First-principles data

amorphous phase of SnO2, reaction Sn-O + H2O → Sn-OH + H-O of one molecule with one Sn-O bond, lowest located in a site search for this bond type by rev-vdW-DF2 on r2SCAN+rVV10 geometries (remark: barely checked against measurements; a learned potential made the glass; probably about 0.2 eV too low, to judge by coupled cluster on molecules; the search is unsure in glasses with a metal; the molecule may have easier ways to react; the attacked bond doesn't fully break) => transition state energy E_TS (referenced to the free gas and pristine glass) -0.32 eV
alpha-quartz SiO2, complex of B on the Si site and P on the Si site, total magnetic moment 0 μB for q = 0 and 1 μB for q = -1, metastable configuration at q = 0 by DD-r2SCAN + one-dimensional multiphonon theory with HSE06 coupling (remark: one charge is never the lowest (negative U); the carrier changes its orbital on the way; from an extrapolated curve; such values missed their lab check badly, and real capture can be far faster) => electron capture cross section by direct multiphonon emission at 300 K for the defect in charge state 0 3.4e-23 cm²
hexagonal GaN, Pt in an interstitial position, charge +1, spin 1/2, about C1 symmetry, nucleus: Pt with 3 N at 1.95 to 2.45 Å and 5 Ga at 2.23 to 2.67 Å, part of the defect and with the most spin by DD-PBE0 on HSE06 geometries => site spin magnetisation (Voronoi-cell integration) 0.336 electrons
amorphous In-Ga-Zn oxide (In:Ga:Zn = 1:4:1), Ga atom (bonded to 5 O; 3.88 Å from the defect) at an O vacancy holding one H (charge +1; as H on metal; the missing O was bonded to 1 In, 1 Ga and 2 Zn; nearest metals Zn at 1.9 Å, Zn at 1.9 Å, In at 2.2 Å, Ga at 2.5 Å and Ga at 3.6 Å) by LAK on r2SCAN geometries (remark: such values missed their lab check; a learned potential made the glass; the sign means little, as η is near 1) => ⁷¹Ga NMR quadrupolar coupling parameter C_Q 13.6 MHz
isolated Au adatom on Ir(111) at an A step (square microfacet) by transition-state theory on RPBE with r2SCAN+rVV10's prefactor (remark: the same calculation in r2SCAN+rVV10 missed its lab check on barriers; only a scale, as the barrier is under 3 kT) => on-terrace surface-diffusion hopping rate per path at 400 °C 1.1e+11 s⁻¹
interstitial H in amorphous In-W-Zn-O with an In:W:Zn atomic ratio of 3:1:2, independent structural model 6 with 155 atoms by HISS + transition-state theory with r2SCAN prefactors (remark: a learned potential made the glass; the activation energy is too high, to judge by measurements on In-Ga-Zn oxides) => log D (base 10, D in cm²/s) for the +1 charge state at 100 °C -17.9, log D (base 10, D in cm²/s) for the +1 charge state at 200 °C -14.3, log D (base 10, D in cm²/s) for the +1 charge state at 300 °C -12.0, log D (base 10, D in cm²/s) for the +1 charge state at 400 °C -10.3
OH/H-terminated Si(100)-(2×1) (one of each per dimer, all OH on the same side of the dimer row), C atom (in a molecule with no bond to the surface; bonded to 3 H and C; one of 2 alike) of intact adsorbed acetone, adsorbed at an areal density of 0.85/nm² by HSE06 ΔSCF on r2SCAN+rVV10 geometries (remark: not checked against measurements; the surface is metastable, as it has a lower form; at best metastable, as a reacted form is lower) => C 1s core-level shift (CLS) relative to C bonded to 3 H and C in gas-phase acetone -0.29 eV
CH3O on MeCp-covered Rh(211) (MeCp coverage 1.7 nm⁻²), surface cell area 1.78 nm² by optB88-vdW//rev-vdW-DF2 (remark: the same calculation in rev-vdW-DF2 missed its lab check on clean surfaces; the layer has a lower arrangement that the search missed) => formation energy relative to CH4(g), H2O(g) and H2(g) 0.38 eV